Calculations on a N dopant on a Bi site in tetragonal Bi₄Hf₃Ni₄ in I-42m (Wyckoff 4c, x = 0, y = 0.5, z = 0) with r2SCAN with HSE06 band edges (remark: further charges may be stable) yield a transition level above valence band (-1/-2) of 0.17 eV and a transition level below conduction band (-1/-2) of 0.39 eV. With DFT-HSE06, we obtain for the complex formed by a N dopant on an O site and a Na dopant on a Sn site in α-OSn in P4/nmm (remark: shallow levels aren't counted) an only stable charge of -2 e. Calculations on Ge vacancy in Ca2Ge in Pnma (in the growth that favours it most) with r2SCAN with HSE06 band edges (remark: further charges may be stable) yield a formation energy with Fermi level at valence band top (charge +3) of 0.40 eV, a formation energy with Fermi level at valence band top (charge +2) of 0.03 eV, a formation energy with Fermi level at valence band top (charge +1) of 0.38 eV and a formation energy with Fermi level at valence band top (charge 0) of 0.96 eV. With DFT-r2SCAN, we obtain for orthorhombic CrMnS₄Zn(011) surface in Imma (terminated by a half layer of Cr over Zn) an outer atoms move out from slab middle (Cr) of -0.27 Å. Calculations on cubic Ag₃Ge₃P₆Sn₂(110) surface in I-43m (terminated by 2 Ag over Ge₂P₃, from the bulk band edges) with DFT-r2SCAN yield an electron affinity of 4.41 eV. Calculations on the (001) surface of DyRu2SiC in Cmcm (ending in half a plane of DySi over Ru) with DFT-r2SCAN yield a surface energy of 2.26 J/m2. With DFT-r2SCAN, we obtain for H migration by the interstitial mechanism in CaF2 (fluorite-type, charge -1) (remark: this method missed its lab check) a migration barrier (in all three dimensions) of 0.60 eV. With DFT-r2SCAN, we obtain for a random alloy of Ge1.889Si1.111N4 in P63/m a mean nearest neighbour distances (Ge–N) of 1.83 Å and a mean nearest neighbour distances (Si–N) of 1.74 Å. Calculations on a Si self-interstitial in α-N₄Si₃ with DFT-HSE06 yield an emission width at 300 K (electron capture at charge +2) of 0.62 eV. With r2SCAN with HSE06 band edges, we obtain for a Ta antisite on the Rh site in tetragonal O₆RhSr₂Ta in I4/m (remark: further charges may be stable) a zero phonon line (hole capture at charge +1) of 2.65 eV, a relaxation energy (hole capture at charge +1) of 0.82 eV, a mean phonon energy (hole capture at charge +1) of 80 meV, a lower bound on the Huang Rhys factor (hole capture at charge +1) of 10.3, a classical barrier to nonradiative capture (hole capture at charge +1) of 1.02 eV and an emission peak if radiative (hole capture at charge +1) of 1.83 eV. Calculations on a Fe dopant on an Al site in alpha-Al₂O₃ in R-3c with DFT-HSE06 (remark: shallow levels aren't counted) yield a highest stable charge of 2 e and a lowest stable charge of -2 e. With DFT-r2SCAN, we obtain for a neutral vacant F site in inverse perovskite BaF₃Li (μ_F at the F-rich limit) a unrelaxed formation energy of 7.00 eV and a change of net moment of 1 μB.